Calculated properties

Within r2SCAN+rVV10, CuGaGeTe4 [I-4] is found to have a highest phonon frequency of 232 cm-1, a highest longitudinal phonon frequency at gamma of 232 cm-1, a mean phonon frequency of 128 cm-1, a Debye temperature of the mean phonon frequency of 246 K, a widest phonon gap of 19 cm-1 and a zero point energy of 23.9 meV/atom. Hole-type charge carriers in Cu2GeO3 [Imm2, #44] was studied in r2SCAN + SOC (remark: The undoped crystal's own electrons and holes change the coefficient by 10 μV/K or more up to 10²⁰ per cm³ at 300 K, up to 10²¹ at 600 K and up to 10²¹ at 900 K, and the second set's often at heavier doping and lower temperature too. Those values, of which some even have their sign reversed, hang on the gap, and on giving electrons and holes the same relaxation time. r2SCAN can close a real gap. HSE06 gives these bands a gap of 1.30 eV), where its Seebeck coefficient at 900 K (doping 1e+18 per cm³) equals -92 μV/K, its Seebeck coefficient at 900 K (doping 1e+19 per cm³) equals -91 μV/K, its Seebeck coefficient at 900 K (doping 1e+20 per cm³) equals -77 μV/K and its Seebeck coefficient at 900 K (doping 1e+21 per cm³) equals 84 μV/K.